Q: What does mBEEF give for Pd3Ga in Pm-3m?
A: The electronic density of states near the Fermi level (within about 0.2 eV) is 0.851 states/eV per atom and the average vF is 3.435 10⁵ m/s.

Q: What does DFT (PBEsol) give for Pd₄PtAg₄ in I4/mmm (uniaxially strained by +2% along [001], zero transverse strain)?
A: The electronic density of states near the Fermi level (within about 0.2 eV) is 0.549 states/eV per atom, the total energy per atom referenced to zero strain is 3.888 meV atom⁻¹ and the uniaxial stress σ (positive in tension) is 3.937 GPa.

Q: What does hybrid DFT (HSE06) give for RuSi in C2/m?
A: The electronic density of states near the Fermi level (within about 0.2 eV) is 0.538 states/eV per atom and the average vF is 4.333 10⁵ m/s.

Task: estimate the DFT (r2SCAN) result for V₃Mo₃Ge₂ in R32.
Answer: formation energy -0.4 eV per atom

Q: What does DFT (PBEsol) give for MgCd3Hg2Te6 in P3m1?
A: The V/N is 34 A^3/atom.

Q: What does HISS+SOC give for SrW₂O₆ in C2/m (-1.5% equibiaxial strain in (001), other strain components zero) (remark: without LO-TO splitting)?
A: The ω_max(Γ) is 836 1/cm.

Q: What does DFT (PBEsol) give for YBi₃O₄Se₂ in Amm2 (+1% equibiaxial strain in (001), other strain components zero)?
A: The static k value is 102.

Task: estimate the DFT (PBEsol) result for Ag2CuSbSe4 in I-42m.
Answer: electronic density of states near the Fermi level (within about 0.2 eV) 0.360 states/eV per atom, Hill shear modulus 13.80 GPa, Hill Young's modulus EH 38.42 GPa, C11 68.62 GPa, C12 51.65 GPa and C13 55.57 GPa